First-principles data

Formula & Symmetry & Case & Method & Remark & Result \\
\hline
Ba2NiP & Imm2 & - & r2SCAN+rVV10 & - & magnetic moment on the nickel atom 0.09 μ_B \\
alpha-quartz SiO$_2$ & - & S-on-O substitution adjacent to a S-on-O substitution (SO–SO) & HSE & shallow levels aren't counted & most positive stable net charge 2 e; lowest stable net charge 0 e \\
PdV$_2$S$_6$ & No. 12 & - & r2SCAN+rVV10 & - & layer thickness between outermost atomic planes 3.51 Å; interlayer d-spacing of the bulk 5.76 Å; shortest distance between atoms in adjacent layers 3.37 Å \\
orthorhombic Si$_2$N$_2$O & - & Cu$_{\mathrm{i}}$ diffusion, q = +1 & RPA+ on HSE06's orbitals & this method missed its lab check & E$_m$ along [0 0 1] 0.31 eV \\